hexagonal TaN [P6̄m2, No. 187], cleavage along the (0001) plane, WC-type structure, cut between atomic planes 1.44 Å apart, with Ta outermost on one side and N on the other by r2SCAN+rVV10 on r2SCAN geometries (remark: not checked against measurements; may be of another magnetic state; r2SCAN probably overstates the clean faces' magnetism) → relaxed cleavage energy (sum over both faces, 1×1 cell) 8.98 J/m2, rigid W_sep (both faces together, unrelaxed) 12.44 J/m2, σ_max of the rigid traction–separation curve (estimated at the r²SCAN peak position) 96.1 GPa
3C-SiC [F-43m], Ga on C's site, with the pure elements as reservoirs by hybrid DFT (HSE06) (remark: not checked against measurements) → formation energy at the VBM for charge state -1 8.30 eV
amorphous In-Ga oxide (In:Ga = 1:2), Ga atom (bonded to 4 O; 3.71 Å from the defect) at an O vacancy (charge 0; the missing O was bonded to 1 In and 2 Ga; nearest metals Ga at 1.6 Å, Ga at 1.7 Å, In at 2.2 Å, In at 3.3 Å and Ga at 3.5 Å) by DFT (r2SCAN) (remark: such values missed their lab check; a learned potential made the glass) → C_Q (e²qQ/h) of ⁷¹Ga -10.7 MHz, electric field gradient asymmetry parameter 0.38
homogeneous gas-phase protolytic reaction between SiH(CH₃)₃ and HI producing SiI(CH₃)₃ and H₂ by PW6B95-D3(BJ)//ωB97X-D3(BJ) (remark: the same calculation in ωB97M-V missed its lab check on activation energies) → enthalpy of activation at 298 K (singlet pathway, from separated reactants) 111.2 kJ mol⁻¹